formula	symmetry	theory	result
Rb3GaF6	P-1	HSE06	computed minimum direct energy gap 8.31 eV; bandgap calculated with spin–orbit coupling (SOC) 8.17 eV
La<sub>3</sub>Ag<sub>2</sub>Au<sub>4</sub>	C2/m	r²SCAN	bandgap calculated with spin–orbit coupling (SOC) 0.00 eV
BaPt<sub>2</sub>P<sub>2</sub>	I4/mmm	r²SCAN	optical dielectric constant (real part, 633 nm) -2.4; absorptive part ε<sub>2</sub> of the complex permittivity for 633 nm light 13
Y<sub>6</sub>PtSe<sub>5</sub>	C2/m	r²SCAN	plasma energy ħω_p 1.52 eV; Fermi velocity v<sub>F</sub> (rms) 2.98 ×10⁵ m/s; λ × ρ<sub>0</sub> 67.2 ×10⁻¹⁶ Ω m²; minimum plasma energy ħω_p 1.42 eV; Drude plasma energy (maximum over directions) 1.67 eV; ρ<sub>0λ</sub> along the best axis 55.7 ×10⁻¹⁶ Ω m²